rev-vdW-DF2 run on monoclinic Si₃C₅ (space group #8), in the Ge₃C₅ lattice finished: mh* (harmonic average over directions) = 0.756 m₀
WC run on monoclinic HfZr₂GeO₈ (space group #8) (remark: doubtful) finished: mh* (harmonic average over directions) = 8.117 m₀
GFN1-xTB (tight binding) run on tetragonal ordered Sn₀.₁Si₀.₄Ge₀.₅ (space group #82), +1.6% [001] uniaxial strain, lateral dimensions fixed finished: mh* (harmonic average over directions) = 0.159 m₀, E(ε) − E(0) = 2.116 meV atom⁻¹, stress along the uniaxial loading direction (positive for tension) = 1.752 GPa
optB88-vdW run on trigonal Sc₂Ge₂S₅ (space group #164) finished: mh* (harmonic average over directions) = 0.479 m₀
r2SCAN run on trigonal Sn₃N₄ (space group #159) (remark: doubtful) finished: mh* (harmonic average over directions) = 1.492 m₀
PBE run on TiO₂-II, ε_biax = -0.75% in the (100) plane finished: mh* (harmonic average over directions) = 2.120 m₀, E(ε) − E(0) = 1.195 meV atom⁻¹, mean in-plane stress (negative in compression) = -2.194 GPa; vs measured: unstrained TiO2 (anatase, I41/amd): hole mass 0.8 m_e (298 K)
GLLB-SC run on rhombohedral Sr₂Cl₂BrI (space group #160), ε_biax = +3.6% in the (0001) plane finished: mh* (harmonic average over directions) = 1.948 m₀
rev-vdW-DF2 run on Hf2ZrTiO8 (space group C222), +1.5% biaxial strain in the (001) plane (remark: doubtful) finished: mh* (harmonic average over directions) = 2.034 m₀
PBE+U run on gamma-CuI finished: mh* (harmonic average over directions) = 0.454 m₀, polycrystalline shear modulus in the Voigt-Reuss-Hill approximation = 12.62 GPa, VRH-averaged elastic modulus E = 33.49 GPa, elastic stiffness c11 = 42.38 GPa, elastic stiffness c12 = 27.31 GPa; vs measured: hole mass 1.4 m_e (from emission band temperature shift, exciton-electron collision emission), C11 45.1 GPa (sphalerite), C12 30.7 GPa (sphalerite)
LDA run on trigonal TiSi₂C₃ (space group #156), ε_biax = -0.75% in the (0001) plane finished: mh* (harmonic average over directions) = 0.766 m₀, E(ε) − E(0) = 1.847 meV atom⁻¹, mean in-plane stress (negative in compression) = -3.563 GPa
PBE run on ordered HfS₁.₅Se₀.₅, 2D slab finished: mh* (harmonic average over directions) = 0.226 m₀
LDA run on monoclinic Ge₂SiN₄ (space group #11) finished: mh* (harmonic average over directions) = 1.447 m₀